Computed values

the reaction Ru(dmbd)(CO)3* + O* → Ru(CO)3* + CH3C(CH2)C(CH2)(CH3)O* on Ru(0001) precovered with 5.0 O per nm², 1.59 nm² cell, dmbd: 2,3-dimethylbutadiene; optB88-vdW//rev-vdW-DF2 (remark: the same calculation in rev-vdW-DF2 missed its lab check on clean surfaces' barriers; only an estimate, as no saddle converged; the clean surface's cell may differ in width; the clean surface's value is doubtful); change in transition-state energy from the clean surface, with both energies relative to the gas 2.19 eV
reaction H2* + F* → HF* + H* on Mo(110) precovered with 7.1 F per nm², slab cell with a surface area of 1.12 nm²; RPBE//rev-vdW-DF2 (remark: the layer rearranges into a higher form than its reference, and a lower one may exist; the clean surface's value is doubtful); change in transition-state energy from the clean surface, with both energies relative to the gas 0.93 eV
Rh(CH2CHCH2)3* → Rh(CH2CHCH2)2(CH2CHCH)* + H* on Rh(111) precovered with 3.8 NH/nm², slab cell with a surface area of 1.57 nm²; rev-vdW-DF2 (remark: this method missed its lab check on clean surfaces' barriers; it binds differently on the clean surface); change in transition-state energy from the clean surface, with both energies relative to the gas 0.52 eV
reaction H2* → 2 H* on Si-terminated CoSi2(111) precovered with 2.0 Co(Cp) per nm², slab cell with a surface area of 1.49 nm²; RPBE//rev-vdW-DF2 (remark: the clean surface was searched harder than the layer; the clean surface's cell may differ in width; the clean surface's value is doubtful; it binds differently on the clean surface); change in transition-state energy from the clean surface, with both energies relative to the gas 0.46 eV